According to ωB97X-D3(BJ), gaseous Se(SH)2⁺ (doublet, cation of: bis(sulfanyl)selenium) has a Se–S distance (center to ligand) of 2.139 Å and a ∠S–Se–S of 96 °.